gaseous GaCl(OiPr), name: chloro(isopropoxo)gallium; ωB97M-V without VV10//ωB97X-D3(BJ) (remark: not checked against measurements); orientationally averaged static electronic polarizability 13.5 Å^3
gaseous InO, name: indium monoxide; ωB97M-V without VV10//ωB97X-D3(BJ) (remark: not checked against measurements); orientationally averaged static electronic polarizability 7.59 Å^3